DFT results

compound	space group	case	theory	remark	result
TiW6(11-20)	R-3, rhombohedral	5.9 Å thick film	PBEsol	-	density of states within about 0.2 eV of the Fermi energy 1.179 states/eV per atom
Mg2Pt4Pd2B	-	thin film exposing the (101) face, roughly 9 Å in thickness, a {111} face of the cubic parent, outermost magnesium substituted with silver	LDA	doubtful	density of states within about 0.2 eV of the Fermi energy 0.659 states/eV per atom
YNbSi(100)	I4/mmm, tetragonal	7.9 Å thick film	HISS	-	density of states within about 0.2 eV of the Fermi energy 0.901 states/eV per atom
InAl2(11-20)	P-3m1, trigonal	7.5 Å thick film	WC	doubtful	density of states within about 0.2 eV of the Fermi energy 0.444 states/eV per atom
CoNi2Zn	P4/mmm, tetragonal	-	N12	-	density of states within about 0.2 eV of the Fermi energy 0.934 states/eV per atom; mean magnitude of the group velocity on the Fermi surface 2.836 10⁵ m/s; spin polarisation near the Fermi level -59.75 %; largest on-site spin moment 1.613 μB
Mg2Rh2Si	P4/mbm	(100) surface, 12.1 Å film	LDA	-	density of states within about 0.2 eV of the Fermi energy 0.563 states/eV per atom
Sc4Co2Au	-	(0001) film, about 14 Å thick (on the ordered crystal's own axes), with Zr for the outermost Sc	PBEsol	-	density of states within about 0.2 eV of the Fermi energy 0.662 states/eV per atom
Mg2Rh3In(110)	P4/mmm, tetragonal	8.9 Å thick film	SCAN+rVV10	-	density of states within about 0.2 eV of the Fermi energy 0.494 states/eV per atom
Ti2InGa	P4/mmm	(110) surface, 4.1 Å film	r2SCAN-L	-	density of states within about 0.2 eV of the Fermi energy 2.202 states/eV per atom
EuZn2Sn2(100)	P4/nmm, tetragonal	4.5 Å thick film	HSE06	doubtful	density of states within about 0.2 eV of the Fermi energy 0.424 states/eV per atom; spin polarisation near the Fermi level -8.94 %
WP2(110)	C2/m, monoclinic	8.7 Å thick film	SCAN+rVV10	-	density of states within about 0.2 eV of the Fermi energy 0.447 states/eV per atom
Sc2Ge(001)	P4/nmm, tetragonal	7.4 Å thick film	LDA	-	density of states within about 0.2 eV of the Fermi energy 0.516 states/eV per atom
Ti2Pd2Sn(10-11)	R-3m, rhombohedral	3.7 Å thick film	PBEsol	-	density of states within about 0.2 eV of the Fermi energy 1.293 states/eV per atom; spin polarisation near the Fermi level 24.45 %; largest on-site spin moment 0.248 μB
BaIr8P4(110)	I4/m, tetragonal	22.0 Å thick film	r2SCAN+SOC	-	density of states within about 0.2 eV of the Fermi energy 0.370 states/eV per atom
Au4Cu5Zn(100)	C2/m, monoclinic	13.4 Å thick film	r2SCAN+SOC	doubtful	density of states within about 0.2 eV of the Fermi energy 0.296 states/eV per atom
ScZrP2(11-20)	R-3m, rhombohedral	9.2 Å thick film	OFR2	-	density of states within about 0.2 eV of the Fermi energy 0.344 states/eV per atom
Rh3Si	I4/mcm	(101) surface, 4.3 Å film	MS1	-	density of states within about 0.2 eV of the Fermi energy 1.145 states/eV per atom
MnFeSi2	P2_1, monoclinic	-	r2SCAN	-	density of states within about 0.2 eV of the Fermi energy 0.482 states/eV per atom; spin polarisation near the Fermi level -73.40 %; largest on-site spin moment 1.968 μB
RuWO5(110)	Pmma, orthorhombic	6.7 Å thick film	r2SCAN+rVV10	-	density of states within about 0.2 eV of the Fermi energy 0.279 states/eV per atom
Li2CuSn2	-	thin film exposing the (001) face, around 10 angstroms thick, outermost lithium swapped out for zinc	HISS	doubtful	density of states within about 0.2 eV of the Fermi energy 0.417 states/eV per atom
NiAuSn2(001)	Pmmn, orthorhombic	9.0 Å thick film	HSE03	-	density of states within about 0.2 eV of the Fermi energy 0.501 states/eV per atom
Ta5Mo4Ni	P4/mmm	-	r2SCAN	-	density of states within about 0.2 eV of the Fermi energy 0.735 states/eV per atom
Ta3Ag2(110)	I4/mmm, tetragonal	4.7 Å thick film	HISS	doubtful	density of states within about 0.2 eV of the Fermi energy 0.557 states/eV per atom
SrCoRuGe2	I-4m2, tetragonal	-	TM	-	density of states within about 0.2 eV of the Fermi energy 0.523 states/eV per atom
TaSiTe	P4/nmm, tetragonal	two-dimensional crystal, 1 monolayer	rVV10	-	density of states within about 0.2 eV of the Fermi energy 0.452 states/eV per atom
MnAl(110)	Pm-3m, cubic	10.3 Å thick film	r2SCAN+rVV10	-	density of states within about 0.2 eV of the Fermi energy 0.513 states/eV per atom; spin polarisation near the Fermi level -28.96 %; largest on-site spin moment 3.857 μB
Pd3S2	R32	(10-11) surface, 17.5 Å film	r2SCAN+SOC	-	density of states within about 0.2 eV of the Fermi energy 0.400 states/eV per atom
Mn2Rh3Sb	P-3m1	(11-20) surface, 8.7 Å film	HSEsol	-	density of states within about 0.2 eV of the Fermi energy 0.314 states/eV per atom; spin polarisation near the Fermi level -5.60 %; largest on-site spin moment 4.423 μB
CuAl8	-	thin film exposing the (100) face, roughly 8 Å in thickness, a {110} face of the cubic parent, outermost aluminum substituted with gallium	LDA	doubtful	density of states within about 0.2 eV of the Fermi energy 0.356 states/eV per atom
TaRh2(001)	Pnma, orthorhombic	16.5 Å thick film	HISS	-	density of states within about 0.2 eV of the Fermi energy 0.378 states/eV per atom
Fe8Al2Si(100)	C2/m, monoclinic	5.0 Å thick film	HSE06	-	density of states within about 0.2 eV of the Fermi energy 0.225 states/eV per atom; spin polarisation near the Fermi level -2.12 %; largest on-site spin moment 3.141 μB
Ga3NPSb(100)	Imm2, orthorhombic	7.3 Å thick film	r2SCAN	-	density of states within about 0.2 eV of the Fermi energy 0.126 states/eV per atom